Simulation summary

When BiCoO3 (bismuth cobaltite) in R3c ((0001) biaxial strain, ε = +1%) is calculated with MACE-MPA-0 (machine-learned potential), the energy relative to the unstrained structure is 1.548 meV/atom and the average in-plane stress (σxx + σyy)/2 (tensile > 0) is 1.982 GPa.
We ran r2SCAN meta-GGA on Ta2NbN3 in P3 (-2.4% uniaxial strain along [11-20]) and found that its energy relative to the unstrained structure is 9.563 meV/atom and its tension-positive uniaxial stress is -10.79 GPa.
We ran MACE-MPA-0 (machine-learned potential) on CoFeBaAs2 in I-4m2 ((100) biaxial strain, ε = +2.4%) and found that its energy relative to the unstrained structure is 10.10 meV/atom and its average in-plane stress (σxx + σyy)/2 (tensile > 0) is 3.438 GPa.
We ran rigid-ion Morse (force field) on SnGeO4 in Cmmm ([100] axis strained uniaxially by +1.5%) and found that its energy relative to the unstrained structure is 2.723 meV/atom and its tension-positive uniaxial stress is 5.404 GPa.